First-principles data

Crystal & Case & Functional & Remark & Result \\
\hline
initially bare monoclinic HfO2(-111), after replacing 5.3 O per nm² by 2 Cl each & reaction O(surface) + 2 HCl(g) → 2 Cl(surface) + H2O(g), 1.31 nm² cell & rev-vdW-DF2//r2SCAN+rVV10 & not checked against measurements; a rebuilt layer, which a real surface needn't reach & mean energy change of the reaction on going from zero to this coverage -0.94 eV; avg. reaction energy, initial coverage 3.1 nm⁻², final coverage as stated -0.14 eV \\
aluminum (100) surface, bare before adsorption, with 25.1 × 10¹⁴ F atoms/cm² adsorbed & reaction F(g) → F(surface), 1.27 nm^2 surface supercell & rev-vdW-DF2//r2SCAN+rVV10 & r2SCAN+rVV10 missed its lab check; a rebuilt layer, which a real surface needn't reach & mean energy change of the reaction on going from zero to this coverage -5.91 eV \\
silicon (111) surface, initially bare with a (2×2) adatom and rest-atom structure, with 15.6 × 10¹⁴ H atoms/cm² adsorbed & reaction H(g) → H(surface), 1.53 nm^2 surface supercell & RPBE//r2SCAN+rVV10 & r2SCAN+rVV10 missed its lab check on metals; a rebuilt layer, which a real surface needn't reach & mean energy change of the reaction on going from zero to this coverage -2.66 eV \\